First-principles data

Crystal, Symmetry, Case, Theory, Remark, Result
Ir₂Cu₃Ni₃, P2/c, 2/2 superlattice, PET-OMat-S (machine-learned potential), -, ΔHf 0.08 eV atom⁻¹
Au₂CuPdIn₃Sn, Pmm2, 1/1 superlattice, PBE, -, ΔHf -0.21 eV atom⁻¹
ordered Hf₀.₅Ti₀.₅NbN₂, P2/m, -, SevenNet-0 (machine-learned potential), -, mean atomic volume 10.9 Å³ per atom
Cd₂Hg₂Zn₂Se₃S₃, Pm, 1/1 superlattice, PET-OMat-S (machine-learned potential), -, ΔHf -0.49 eV atom⁻¹
lanthanum lutetium oxide, P3m1, -, WC, doubtful: it includes the strain energy of another functional's geometry, ΔHf -3.53 eV atom⁻¹
MnFe₃Ni₃Co, Pmm2, 2/2 superlattice, LDA, -, density of states N(E) averaged over approximately EF ± 0.4 eV 1.389 states/eV per atom; spin polarisation near the Fermi level -19.49 %; largest local magnetic moment (spin contribution) 2.672 μB
ordered Na₀.₅Li₀.₅SbSe₂, Pmm2, 1/1 superlattice, HSE06@PBE, "doubtful: differences from other cells or methods may come from unequal k-meshes, smearings or other settings", theoretical E_gap 0.49 eV
InGaTe2, -, "sheet, two layers, parallel, Te over Te", HSE06@PBE, doubtful, E_vac − E_VBM 5.46 eV
WSSe, -, 2D sheet, HSE06, doubtful, conduction band minimum below the vacuum level 3.08 eV
thorium nitride chloride, P4/nmm, -, PET-MAD-S 1.6 (machine-learned potential), -, G_VRH 45.04 GPa; E_Hill 114.2 GPa; C11 165.3 GPa; C12 61.95 GPa; C13 52.93 GPa; C33 98.38 GPa
WS2, -, "sheet, two layers, turned 180°, S over S", optB88-vdW, -, conduction band minimum below the vacuum level 4.13 eV
RbO, Immm, -, r²SCAN, -, theoretical E_gap 2.20 eV
ordered Ba₀.₅Sr₀.₅Te₀.₂₅Se₀.₇₅, P4/mmm, 1/1 superlattice, PBE+D3, -, hole effective mass (harmonic mean over directions) 0.419 m_e
Cs₄PdPtC₄, P-3m1, 2/2 superlattice, HSE06@PBE, -, theoretical E_gap 2.43 eV
ordered Al₀.₅Ga₀.₅As, P3m1, 2/2 superlattice, GFN1-xTB (tight binding), -, bulk modulus B0 61 GPa
ordered Al₀.₅Ga₀.₅As₀.₅Sb₀.₅, Pm, 3/3 superlattice, LDA, -, average distance from Al to its 4 nearest neighbors 2.550 angstrom; average distance from Ga to its 4 nearest neighbors 2.538 angstrom
Co2Ni2SiGe3, Pm, 1 + 1 superlattice, r²SCAN, -, density of states N(E) averaged over approximately EF ± 0.4 eV 0.334 states/eV per atom
B2S2Te, -, "sheet, two layers, turned 180°, S over S", PBE+D3(BJ), -, cell length a 3.097 angstrom; mean nearest-neighbour distance 2.044 angstrom; thickness between the outermost atoms 16.51 angstrom; centre-to-centre interlayer spacing 10.02 angstrom
indium(II) selenide, -, "2D sheet, double layer, 180° relative rotation, Se facing a hollow of the other layer", HSEsol, -, theoretical E_gap 1.63 eV
molybdenum(IV) telluride, -, 2D sheet, MS2, -, conduction band minimum below the vacuum level 3.87 eV
Ta₂Mo₂CN, P2/m, -, PET-MAD-S 1.6 (machine-learned potential), -, bulk modulus B0 262 GPa
BeSiCS, -, "2D sheet, 180°-twisted bilayer, S-on-C stacking", PBE+D3, doubtful, work function 4.88 eV
IrPtCo₂Si₄, Pm, 2/2 superlattice, PBE, -, ΔHf -0.62 eV atom⁻¹
BiSbTe3, -, "sheet, two layers, parallel, Te over a deeper Te", r2SCAN+D4, doubtful, conduction band minimum below the vacuum level 4.22 eV
ordered Zr₀.₅Ti₀.₅MoN₂, Pmm2, 2/2 superlattice, PET-MAD-S 1.6 (machine-learned potential), -, mean atomic volume 10.3 Å³ per atom
platinic oxide, -, 2D sheet, MS2, -, E_vac − E_VBM 7.27 eV
BiSbSeTe₂, -, "2D sheet, 180°-twisted bilayer, Te-on-Sb stacking", LDA, doubtful, E_vac − E_VBM 5.21 eV
ordered YTa₀.₅Nb₀.₅O₄, P1, 1/1 superlattice, PBE, -, ΔHf -3.14 eV atom⁻¹
palladium monogermanide, P6₃/mmc, -, PBE, -, ΔHf -0.36 eV atom⁻¹
B1 hafnium(IV) carbide, -, -, PET-MAD-S 1.6 (machine-learned potential), -, mean atomic volume 12.5 Å³ per atom
ordered In₀.₅Ga₀.₅Se, -, "2D sheet, 2L, parallel, top-layer Se over bottom-layer In", PBE0@PBE, -, theoretical E_gap 2.28 eV
InSbSe₂Te, -, "2D sheet, 0°-stacked bilayer with Te directly above non-interfacial Se", RPBE+D3, doubtful: the gap is so narrow that the bands may be crossed or inverted, theoretical smallest direct gap 0.524 eV